{"compound": "MoRu2Si", "space_group": "P4/mmm", "method": "PET-OMAD-S (machine-learned potential)", "remark": "without LO-TO splitting", "ω_max(Γ) [cm-1]": 363}
{"compound": "Ba2Ir2CoRhB4", "space_group": "C222", "method": "PET-OMat-S (machine-learned potential)", "remark": "without LO-TO splitting", "ω_max(Γ) [cm-1]": 714}